Simulation summary

Calculations on the (010) surface of PbSnS2 (space group Amm2) (6.1 Å film) with DFT (PBEsol) yield a specific surface energy of 0.51 J/m^2. Calculations on a (100)-oriented ordered PbS0.5Se0.5 surface (space group P4/nmm) (4.3 Å film) with DFT (PBEsol) yield a specific surface energy of 0.25 J/m^2. Calculations on a (100)-oriented ordered In0.5Al0.5N surface (space group Pmn21) (4.9 Å film) with PET-MAD-S 1.6 (machine-learned potential) yield a specific surface energy of 1.79 J/m^2. When the (110) surface of InP (F-43m) is measured, the surface energy is 0.86 J/m² (single crystal, (110) face, indentation bend fracture). Calculations on a (110)-oriented zinc-blende indium phosphide surface (8.3 Å film) with DFT (PBEsol) yield a specific surface energy of 0.69 J/m^2. With MACE-MPA-0 (machine-learned potential), we obtain for the (100) surface of ThBiSe (space group P4/nmm) (10.8 Å film) a specific surface energy of 0.47 J/m^2. With PET-MAD-S 1.6 (machine-learned potential), we obtain for the (001) facet of Ag2Se (silver selenide) (space group P212121) (15.4 Å film) a specific surface energy of 0.41 J/m^2. With DFT (PBEsol), we obtain for a (11-20)-oriented O3-type sodium chromium disulfide surface (space group R-3m) (7.1 Å film) a specific surface energy of 0.88 J/m^2. Calculations on a (11-20)-oriented Ag1 As2 Pt1 Sr2 surface (space group P-6m2) (6.5 Å film) with DFT (PBEsol) yield a specific surface energy of 1.00 J/m^2. Calculations on a (100)-oriented ordered Sc0.6Al0.4N surface (space group C2/m) (8.8 Å film) with DFT (PBEsol) yield a specific surface energy of 3.47 J/m^2. Experiment gives TiO2 (rutile, P42/mnm) a mean surface energy of 2.2 J/m² (anhydrous surface). Calculations on the (010) facet of TiO2 (titanium dioxide) (space group Pnma) (9.4 Å film) with MACE-MPA-0 (machine-learned potential) (remark: doubtful) yield a specific surface energy of 0.53 J/m^2. With DFT (PBE), we obtain for a (001)-oriented pseudobrookite-type trititanium pentoxide surface (5.0 Å film) (remark: doubtful: it includes the strain energy of another functional's geometry) a specific surface energy of 0.90 J/m^2. With PET-OMat-S+D3(BJ) (machine-learned potential), we obtain for a (001)-oriented Na1 Si2 surface (space group P4132) (4.8 Å film) a specific surface energy of 0.75 J/m^2. With PET-OMat-S (machine-learned potential), we obtain for the (10-10) surface of TiReSi (space group P-62m) (7.8 Å film) a specific surface energy of 2.62 J/m^2. Calculations on a (10-10)-oriented Ge1 Pd1 Ti1 surface (space group P-62m) (15.1 Å film) with SevenNet-0 (machine-learned potential) yield a specific surface energy of 1.38 J/m^2. With MACE-MPA-0 (machine-learned potential), we obtain for a (010)-oriented Mo1 Nb1 W1 surface (space group Fmm2) (6.8 Å film) a specific surface energy of 2.76 J/m^2. Calculations on a (100)-oriented La2 S5 Sn1 surface (space group Pbam) (4.0 Å film) with DFT (PBE) yield a specific surface energy of 0.43 J/m^2. With DFT (PBEsol), we obtain for a (0001)-oriented β-germanium nitride surface (7.7 Å film) a specific surface energy of 2.16 J/m^2. Calculations on the (110) surface of zinc-blende AlP (space group F-43m) (9.7 Å film) with DFT (PBE) (remark: doubtful: it includes the strain energy of another functional's geometry) yield a specific surface energy of 0.90 J/m^2. With rigid-ion Morse (force field), we obtain for the (110) surface of Ca4ZnO5 (space group I4/m) (10.6 Å film) a specific surface energy of 1.25 J/m^2. With DFT (PBE), we obtain for the (11-20) surface of Hg2SSe (space group P3m1) (6.4 Å film) (remark: doubtful: it includes the strain energy of another functional's geometry) a specific surface energy of 0.12 J/m^2. Calculations on a (010)-oriented C1 N2 Nb3 surface (space group Immm) (4.4 Å film) with DFT (PBE) yield a specific surface energy of 1.23 J/m^2. With DFT (PBE), we obtain for the (100) surface of TiTaCo2Si2 (space group Pmn21) (7.3 Å film) (remark: doubtful: it includes the strain energy of another functional's geometry) a specific surface energy of 2.84 J/m^2. Calculations on a (100)-oriented ordered Ge0.5Si0.5O2 surface (space group Cmmm) (6.1 Å film) with DFT (PBE) yield a specific surface energy of 0.73 J/m^2. Measurements on Nb (Im-3m) find a mean surface energy of 2.1 J/m² (high temperature, printed temperature unit doubtful). Calculations on the (001) surface of Nb (space group Im-3m) (11.4 Å film) with r²SCAN+SOC yield a specific surface energy of 2.49 J/m^2.